DFT-PBE run on ScAlO3 (R3), on the lattice of GaAlO3 (remark: doubtful: the result may have an error that comes from the set-up or the analysis) finished: average distance from the Sc site to the atoms in its nearest-neighbour shell = 2.031 Å
DFT-PBEsol run on Sc3AlO6 (Cm) finished: average distance from the Sc site to the atoms in its nearest-neighbour shell = 2.068 Å